Calculated properties

## TiMoS4 (Pm, monoclinic)
HSE03 results
calculated E_gap: 0.0 eV